- wurtzite gallium mononitride (P6<sub>3</sub>mc), Nb dopant on a Ga site (NbGa), charge +1, spin 1/2, about C1 symmetry, nucleus: Ga with 4 N at 1.93 to 1.96 Å, 3.28 Å from the atom with the most spin, the higher in isotropic coupling's size of 2 such: PBEsol on HSE06 geometries (remark: the isotropic part lacks core polarization) isotropic ⁶⁹Ga hyperfine coupling a 138 MHz, axial ⁶⁹Ga hyperfine coupling b (A∥ = a + 2b) 4.65 MHz